Calculations on H-decorated O vacancy near the interface of amorphous HfO<sub>2</sub> on amorphous InGaZn<sub>4</sub>O<sub>7</sub> (1.8 Å from interface 1 on the amorphous InGaZn<sub>4</sub>O<sub>7</sub> side) with HISS (remark: one site in one model; a lower structure may be missing; the passivant doesn't stay bonded at the defect; includes a wider rearrangement of the stack; not checked against measurements) yield a dissociation energy for release of a free H atom, defect charge q = +2 in both initial and final states of 2.23 eV and a H binding energy with E<sub>F</sub> at the conduction band edge of a-InGaZn<sub>4</sub>O<sub>7</sub> (free-atom reference, positive = bound) of 2.50 eV. Calculations on a Si dangling bond (backed by three N) with added H near the interface of SiO2 on Si3N4 (model 2) (5.4 Å from interface 1 on the amorphous Si<sub>3</sub>N<sub>4</sub> side) with HSE06 (remark: one site in one model; the defect moves or rebonds away from this site; a lower structure may be missing; not checked against measurements) yield an energy released on binding a free H atom, with the Fermi level at mid-gap of amorphous Si<sub>3</sub>N<sub>4</sub> of 2.74 eV and a H binding energy with E<sub>F</sub> at the conduction band edge of a-Si<sub>3</sub>N<sub>4</sub> (free-atom reference, positive = bound) of 0.52 eV. Calculations on H-decorated O vacancy near the interface of amorphous Al<sub>2</sub>O<sub>3</sub> on amorphous In<sub>3</sub>GaZn<sub>2</sub>O<sub>8</sub> (5.2 Å from interface 1 on the amorphous Al<sub>2</sub>O<sub>3</sub> side) with HSE06 (remark: one site in one model; a nearby site is lower; a lower state of another sort isn't counted; a lower structure may be missing; the passivant doesn't stay bonded at the defect; includes a wider rearrangement of the stack; not checked against measurements) yield a binding energy with respect to atomic H (positive = exothermic binding) at E<sub>F</sub> = E<sub>V</sub> of amorphous In<sub>3</sub>GaZn<sub>2</sub>O<sub>8</sub> of 5.88 eV, an energy released on binding a free H atom, with the Fermi level at mid-gap of amorphous In<sub>3</sub>GaZn<sub>2</sub>O<sub>8</sub> of 4.75 eV and a H binding energy with E<sub>F</sub> at the conduction band edge of a-In<sub>3</sub>GaZn<sub>2</sub>O<sub>8</sub> (free-atom reference, positive = bound) of 3.62 eV. Calculations on H-decorated O vacancy near the interface of amorphous Al<sub>2</sub>O<sub>3</sub> on amorphous InGaZnO<sub>4</sub> (5.1 Å from interface 1 on the amorphous Al<sub>2</sub>O<sub>3</sub> side) with HSE06 (remark: one site in one model; not checked against measurements) yield a dissociation energy for release of a free H atom, defect charge q = +1 in both initial and final states of 3.86 eV. With HSE06, we obtain for H-decorated O vacancy near the interface of amorphous Al<sub>2</sub>O<sub>3</sub> on amorphous InGaZn<sub>4</sub>O<sub>7</sub> (6.4 Å from interface 1 on the amorphous InGaZn<sub>4</sub>O<sub>7</sub> side) (remark: one site in one model; a lower structure may be missing; the passivant doesn't stay bonded at the defect; includes a wider rearrangement of the stack; not checked against measurements) a dissociation energy for release of a free H atom, defect charge q = +2 in both initial and final states of 2.97 eV, a binding energy with respect to atomic H (positive = exothermic binding) at E<sub>F</sub> = E<sub>V</sub> of amorphous InGaZn<sub>4</sub>O<sub>7</sub> of 5.35 eV and an energy released on binding a free H atom, with the Fermi level at mid-gap of amorphous InGaZn<sub>4</sub>O<sub>7</sub> of 4.12 eV. With HISS, we obtain for Hf replacing Ga, plus added H, near the interface of an amorphous Al<sub>2</sub>O<sub>3</sub> layer on amorphous InGa<sub>3</sub>Zn<sub>2</sub>O<sub>8</sub> (2.2 Å from interface 1 on the amorphous InGa<sub>3</sub>Zn<sub>2</sub>O<sub>8</sub> side) (remark: one site in one model; not checked against measurements) a binding energy with respect to atomic H (positive = exothermic binding) at E<sub>F</sub> = E<sub>V</sub> of amorphous InGa<sub>3</sub>Zn<sub>2</sub>O<sub>8</sub> of 6.02 eV, an energy released on binding a free H atom, with the Fermi level at mid-gap of amorphous InGa<sub>3</sub>Zn<sub>2</sub>O<sub>8</sub> of 4.11 eV and a H binding energy with E<sub>F</sub> at the conduction band edge of a-InGa<sub>3</sub>Zn<sub>2</sub>O<sub>8</sub> (free-atom reference, positive = bound) of 2.20 eV. With r2SCAN, we obtain for a Si dangling bond (backed by two Si and one Ge) with added H near the interface of HfO2/SiO2 on Si0.75Ge0.25(001) strained to Si (0.5 Å into the Si0.75Ge0.25 from interface 1, the upper (001) face of Si0.75Ge0.25 against SiO2) (remark: one site in one model; a lower structure may be missing; the same calculation in HSE06 missed its lab check) a dissociation energy for release of a free H atom, defect charge q = 0 in both initial and final states of 3.47 eV, an energy cost of removing the bound H as a free atom with the Fermi energy at the valence band edge E<sub>v</sub> of Si<sub>0.75</sub>Ge<sub>0.25</sub> of 3.47 eV, a H binding energy E<sub>b</sub> (free-atom reference, positive if bound, E<sub>F</sub> at Si<sub>0.75</sub>Ge<sub>0.25</sub> midgap) of 3.47 eV and an E<sub>bind</sub>(H) (isolated-atom reference, exothermic positive, E<sub>F</sub> = E<sub>CBM</sub> of Si<sub>0.75</sub>Ge<sub>0.25</sub>) of 3.24 eV. Calculations on H-decorated O vacancy near the interface of amorphous Al<sub>2</sub>O<sub>3</sub> on amorphous SiO<sub>2</sub> (0.6 Å from interface 1 on the amorphous Al<sub>2</sub>O<sub>3</sub> side) with HISS (remark: one site in one model; includes a wider rearrangement of the stack; not checked against measurements) yield a dissociation energy for release of a free H atom, defect charge q = +1 in both initial and final states of 5.23 eV and a H binding energy with E<sub>F</sub> at the conduction band edge of a-Al<sub>2</sub>O<sub>3</sub> (free-atom reference, positive = bound) of 3.35 eV. Calculations on Hf replacing In, plus added H, near the interface of an amorphous HfO<sub>2</sub> layer on amorphous In<sub>2</sub>O<sub>3</sub> (3.0 Å from interface 1 on the amorphous In<sub>2</sub>O<sub>3</sub> side) with HSE06 (remark: one site in one model; not checked against measurements) yield a dissociation energy for release of a free H atom, defect charge q = +2 in both initial and final states of 5.16 eV and a H binding energy with E<sub>F</sub> at the conduction band edge of a-In<sub>2</sub>O<sub>3</sub> (free-atom reference, positive = bound) of 3.64 eV. With HISS, we obtain for a Ga vacancy with added H near the interface of amorphous SiO2 on amorphous InGaZnO4 (model 2) (2.4 Å into the amorphous InGaZnO4 from interface 1) (remark: one site in one model; includes a wider rearrangement of the stack; the defect moves or rebonds away from this site; not checked against measurements) a dissociation energy for release of a free H atom, defect charge q = +1 in both initial and final states of 3.87 eV. With HISS, we obtain for the oxygen vacancy after H addition in the near-interface region of Al<sub>2</sub>O<sub>3</sub> (amorphous) on In<sub>2</sub>O<sub>3</sub>(001) (bixbyite) (0.1 Å from interface 1 on the amorphous Al<sub>2</sub>O<sub>3</sub> side) (remark: one site in one model; a nearby site is lower; a lower state of another sort isn't counted; a lower structure may be missing; the passivant doesn't stay bonded at the defect; not checked against measurements) a dissociation energy for release of a free H atom, defect charge q = +2 in both initial and final states of 2.84 eV, a H binding energy E<sub>b</sub> (vs. free atom, E<sub>F</sub> at the bixbyite In<sub>2</sub>O<sub>3</sub> VBM, positive = bound) of 5.99 eV and a hydrogen binding energy referenced to the isolated atom (Fermi energy at the center of the bixbyite In<sub>2</sub>O<sub>3</sub> bandgap, positive if favorable) of 4.21 eV. With HSE06, we obtain for a Ge dangling bond (backed by three Ge) with added H near the interface of nitrided GeO2 on Ge(001) (0.9 Å into the Ge from interface 1) (remark: one site in one model; a lower structure may be missing; not checked against measurements) a dissociation energy for release of a free H atom, defect charge q = 0 in both initial and final states of 3.03 eV, a binding energy E<sub>b</sub> with respect to a free H atom (E<sub>F</sub> at the Ge VBM, E<sub>b</sub> > 0 if bound) of 3.03 eV, a binding energy relative to an isolated H atom with the Fermi level at Ge midgap (positive = bound) of 2.70 eV and an E<sub>bind</sub> (isolated H atom reference, E<sub>F</sub> = E<sub>CBM</sub>(Ge), > 0 if bound) of 2.37 eV. With r2SCAN, we obtain for a Si dangling bond (backed by three Si) with added H near the interface of SiO2 on Si(001) (model 3) (0.9 Å deep in Si, measured from interface 2) (remark: one site in one model; a lower structure may be missing; the same calculation in HSE06 missed its lab check) a dissociation energy for release of a free H atom, defect charge q = 0 in both initial and final states of 3.39 eV, a binding energy E<sub>b</sub> with respect to a free H atom (E<sub>F</sub> at the Si VBM, E<sub>b</sub> > 0 if bound) of 3.39 eV, a binding energy relative to an isolated H atom with the Fermi level at Si midgap (positive = bound) of 3.39 eV and an E<sub>bind</sub> (isolated H atom reference, E<sub>F</sub> = E<sub>CBM</sub>(Si), > 0 if bound) of 3.30 eV. With r2SCAN+rVV10, we obtain for the O-centered Hf₂O dangling bond near the monolayer WSe<sub>2</sub>–amorphous HfO<sub>2</sub> interface after H addition (1.6 Å from interface 1 on the amorphous HfO<sub>2</sub> side) (remark: one site in one model; a lower structure may be missing; not checked against measurements) a binding energy (positive if bound) relative to a free H atom (Fermi level at the VBM of monolayer WSe2) of 3.96 eV, a binding energy (positive if bound) relative to a free H atom (Fermi level at mid-gap of monolayer WSe2) of 3.26 eV and a binding energy (positive if bound) relative to a free H atom (Fermi level at the CBM of monolayer WSe2) of 2.55 eV. With r2SCAN, we obtain for H-decorated O vacancy near the interface of amorphous HfO<sub>2</sub> on amorphous In<sub>3</sub>GaZn<sub>2</sub>O<sub>8</sub> (0.5 Å from interface 1 on the amorphous In<sub>3</sub>GaZn<sub>2</sub>O<sub>8</sub> side) (remark: one site in one model; a lower structure may be missing; the passivant doesn't stay bonded at the defect; not checked against measurements) a dissociation energy for release of a free H atom, defect charge q = +2 in both initial and final states of 2.56 eV, a binding energy with respect to atomic H (positive = exothermic binding) at E<sub>F</sub> = E<sub>V</sub> of amorphous In<sub>3</sub>GaZn<sub>2</sub>O<sub>8</sub> of 3.81 eV and an energy released on binding a free H atom, with the Fermi level at mid-gap of amorphous In<sub>3</sub>GaZn<sub>2</sub>O<sub>8</sub> of 3.22 eV. With HSE06, we obtain for a Si dangling bond (backed by three O) with added H near the interface of SiO2 on the polar faces of 4H-SiC (4.6 Å into the amorphous SiO2 from interface 1, the Si face, (0001), of 4H-SiC against SiO2) (remark: one site in one model; a lower structure may be missing; this method missed its lab check) a dissociation energy for release of a free H atom, defect charge q = 0 in both initial and final states of 4.24 eV, a BE vs. free H atom (E<sub>F</sub> at 4H-SiC VB edge, positive = bound) of 2.18 eV, a binding energy with respect to free atomic hydrogen for a mid-gap Fermi level in 4H-SiC (positive means favourable) of 3.75 eV and a binding energy with respect to free atomic hydrogen for a Fermi level at the 4H-SiC conduction-band edge (positive means favourable) of 4.21 eV. With r2SCAN, we obtain for Si replacing Ga, plus added H, near the interface of an amorphous HfO<sub>2</sub> layer on amorphous InGaZnO<sub>4</sub> (2.8 Å from interface 1 on the amorphous InGaZnO<sub>4</sub> side) (remark: one site in one model; includes a wider rearrangement of the stack; not checked against measurements) a binding energy with respect to atomic H (positive = exothermic binding) at E<sub>F</sub> = E<sub>V</sub> of amorphous InGaZnO<sub>4</sub> of 4.52 eV, an energy released on binding a free H atom, with the Fermi level at mid-gap of amorphous InGaZnO<sub>4</sub> of 3.77 eV and a H binding energy with E<sub>F</sub> at the conduction band edge of a-InGaZnO<sub>4</sub> (free-atom reference, positive = bound) of 3.01 eV. With HSE06, we obtain for the nitrogen dangling bond (two silicon neighbors) with added hydrogen close to the interface between Si<sub>3</sub>N<sub>4</sub> and (001) silicon (0.7 Å deep in Si, measured from interface 1) (remark: one site in one model; a lower structure may be missing; includes a wider rearrangement of the stack; this method missed its lab check) a binding energy E<sub>b</sub> with respect to a free H atom (E<sub>F</sub> at the Si VBM, E<sub>b</sub> > 0 if bound) of 4.31 eV. With HISS, we obtain for the O-centered Al₂O dangling bond near the monolayer MoS<sub>2</sub>–amorphous Al<sub>2</sub>O<sub>3</sub> interface after H addition (2.0 Å from interface 2 on the amorphous Al<sub>2</sub>O<sub>3</sub> side) (remark: one site in one model; a lower structure may be missing; a lower state of another sort isn't counted; not checked against measurements) a dissociation energy for release of a free H atom, defect charge q = 0 in both initial and final states of 5.32 eV, a binding energy (positive if bound) relative to a free H atom (Fermi level at mid-gap of monolayer MoS2) of 4.80 eV and a binding energy (positive if bound) relative to a free H atom (Fermi level at the CBM of monolayer MoS2) of 3.73 eV. Calculations on an N dangling bond (backed by three Ga) with added H near the interface of SiO2 on the polar faces of GaN (1.0 Å deep in GaN, interface 2, N-face (000-1) GaN/SiO<sub>2</sub>) with HISS (remark: one site in one model; a lower structure may be missing; not checked against measurements) yield a dissociation energy for release of a free H atom, defect charge q = 0 in both initial and final states of 4.95 eV, an energy cost of removing the bound H as a free atom with the Fermi energy at the valence band edge E<sub>v</sub> of GaN of 4.95 eV, a H binding energy E<sub>b</sub> (free-atom reference, positive if bound, E<sub>F</sub> at GaN midgap) of 4.95 eV and an E<sub>bind</sub>(H) (isolated-atom reference, exothermic positive, E<sub>F</sub> = E<sub>CBM</sub> of GaN) of 2.99 eV. Calculations on an As dangling bond (backed by one As, one Ga and one In) with added H near the interface of Al2O3 on As-terminated In0.5Ga0.5As(001) (0.9 Å deep in In<sub>0.5</sub>Ga<sub>0.5</sub>As, interface 1, top As-terminated In<sub>0.5</sub>Ga<sub>0.5</sub>As(001)/Al<sub>2</sub>O<sub>3</sub> interface) with HISS (remark: one site in one model; a lower structure may be missing; the defect moves or rebonds away from this site; not checked against measurements) yield a dissociation energy for release of a free H atom, defect charge q = -1 in both initial and final states of 1.91 eV. Calculations on a Si dangling bond (backed by two N and one O) with added H near the interface of Si4O5N2 on Si(001) (4.1 Å into the amorphous Si4O5N2 from interface 1) with HSE06 (remark: one site in one model; a lower structure may be missing; not checked against measurements) yield a dissociation energy for release of a free H atom, defect charge q = 0 in both initial and final states of 2.96 eV, a binding energy E<sub>b</sub> with respect to a free H atom (E<sub>F</sub> at the Si VBM, E<sub>b</sub> > 0 if bound) of 2.96 eV, a binding energy relative to an isolated H atom with the Fermi level at Si midgap (positive = bound) of 2.96 eV and an E<sub>bind</sub> (isolated H atom reference, E<sub>F</sub> = E<sub>CBM</sub>(Si), > 0 if bound) of 2.96 eV. Calculations on an O dangling bond (backed by one Si) with added H near the interface of SiO2 on Si0.75Ge0.25(001) strained to Si (5.4 Å from interface 1 on the amorphous SiO<sub>2</sub> side) with r2SCAN (remark: one site in one model; a lower structure may be missing; the same calculation in HSE06 missed its lab check) yield an energy cost of removing the bound H as a free atom with the Fermi energy at the valence band edge E<sub>v</sub> of Si<sub>0.75</sub>Ge<sub>0.25</sub> of 4.71 eV, a H binding energy E<sub>b</sub> (free-atom reference, positive if bound, E<sub>F</sub> at Si<sub>0.75</sub>Ge<sub>0.25</sub> midgap) of 4.43 eV and an E<sub>bind</sub>(H) (isolated-atom reference, exothermic positive, E<sub>F</sub> = E<sub>CBM</sub> of Si<sub>0.75</sub>Ge<sub>0.25</sub>) of 4.14 eV. With HSE06, we obtain for a Ga vacancy with added H near the interface of amorphous HfO2 on amorphous InGa3Zn2O8 (3.0 Å into the amorphous InGa3Zn2O8 from interface 1) (remark: one site in one model; the defect moves or rebonds away from this site; includes a wider rearrangement of the stack; the passivant doesn't stay bonded at the defect; not checked against measurements) a dissociation energy for release of a free H atom, defect charge q = +3 in both initial and final states of 5.88 eV and a dissociation energy for release of a free H atom, defect charge q = +2 in both initial and final states of 4.60 eV.